DFT results

1. NiCoGeSi [No. 11], -4.5% biaxial strain in (001), no Poisson relaxation: LDA density of states within about 0.2 eV of the Fermi level 0.341 states/eV per atom